N replacing O near the interface of an amorphous Al2O3 layer on amorphous InGaZn4O7, 0.3 Å from interface 1 in a-Al2O3, coordinated by 1 Al, 1 Ga and 2 Zn by TASK (remark: one site in one model; the glass itself may hold the carrier; includes a wider rearrangement of the stack; not converged with the cell's size; the same calculation in HSE06 missed its lab check) => thermodynamic transition level ε(+4/+2) relative to the valence band maximum of amorphous InGaZn4O7 0.08 eV, thermodynamic transition level ε(+2/+1) relative to the valence band maximum of amorphous InGaZn4O7 0.28 eV
C on O's site near the interface of amorphous HfO2 on amorphous InGaZn4O7, 6.2 Å into the amorphous InGaZn4O7 from interface 1 by r²SCAN (remark: one site in one model; one charge is only metastable; the glass itself may hold the carrier; includes a wider rearrangement of the stack; an unsure charge correction; the same calculation in HSE06 missed its lab check) => thermodynamic transition level ε(+6/+4) relative to the valence band maximum of amorphous InGaZn4O7 2.01 eV